DFT (r2SCAN) run on C₃MoTaTi (space group P3m1), at p = 4 GPa finished: calculated band gap = 0.0 eV
hybrid DFT (HSE06) run on AlNbNi₄ (space group F4̄3m) finished: lowest optical phonon at the zone centre (negative if imaginary) = -133.4 cm⁻¹
TM run on Nb₃Si (space group I4̄) finished: density of states within about 0.4 eV of the Fermi level = 0.805 states/eV per atom
DFT (r2SCAN) run on As₂In₃P (space group Imm2), -0.8% biaxial strain parallel to (001) finished: lattice constant a = 4.239 Å, lattice constant b = 12.71 Å, lattice constant c = 6.088 Å, density = 5.318 g/cm³, mean distance to the nearest neighbour = 2.582 Å, shortest distance from P to its first shell of neighbours = 2.555 Å
DFT (PBEsol) run on PdSiTe (space group Pca2₁) finished: volume = 20 Å³/atom
HSE12s run on gray As (space group R3̄m) finished: calculated band gap = 0.0 eV; vs experimental value: As (amorphous): band gap = 1.18 eV (300 K)
DFT (PBEsol) run on AgAuZnSiTe4 (space group I-4) finished: energy of formation = -0.1 eV/atom
hybrid DFT (HSE06) run on B₂GeMgO₆ (space group R3̄), at p = 8 GPa finished: volume = 8 Å³/atom
SevenNet-0 (machine-learned potential) run on Cr₅Rh (space group P4/mmm) finished: energy of formation = 0.0 eV/atom
MACE-MPA-0 (machine-learned potential) run on rock-salt YN (space group Fm-3m) finished: energy of formation = -1.7 eV/atom; vs experimental value: formation enthalpy = -299.2 kJ/mol (cubic, 298 K)
rVV10 run on Cr2MoSe4Te2 (space group P3m1) (remark: not the ground state; doubtful) finished: volume = 22 Å³/atom
hybrid DFT (HSE06) run on UHg2 (space group P6/mmm) finished: density of states within about 0.2 eV of the Fermi level = 0.358 states/eV per atom, spin polarisation near the Fermi level = 9.08 %, largest spin moment on one atom = 2.790 μB